First-principles data

Formula  System  Method  Remark  Log10 of the uptake rate on Ru(0001) over that on HfO2 (250 °C)  Log10 of the uptake rate on Ru(0001) over that on HfO2 (400 °C)
bare ruthenium(0001) versus amorphous HfO2, OH coverage 6.7 nm⁻²  initial uptake of MoO2Cl2 after the inhibitor acetylacetone (enol) (100 Pa; a layer with a one-molecule gap in each cell wherever it stays), precursor partial pressure 10 Pa  transition-state theory on r²SCAN+rVV10 (no better than guessing on published processes)  this method missed its lab check on sticking probabilities; first steps on ideal surfaces, not a film's selectivity; one patch of a glass that a learned potential made; this approach missed its lab check on selectivity; uptake on HfO2 is rough; uptake on Ru(0001) may be too high  0.0  0.1